Computed values

Within r2SCAN+rVV10 on rescaled r2SCAN geometries, a fluorine interstitial defect ($\mathrm{F_{i}}$) in Ti$_2$AlN (P6$_3$/mmc, No. 194) (P_F$_2$ = 1 bar, solid solution only, compounds not considered) (remark: not checked against measurements; beyond the dilute limit, so only a formal value) is found to have a common logarithm of the equilibrium F-to-host atom ratio in solid solution at 100 °C of 32.5, a common logarithm of the equilibrium F-to-host atom ratio in solid solution at 400 °C of 16.0 and a common logarithm of the equilibrium F-to-host atom ratio in solid solution at 800 °C of 8.4.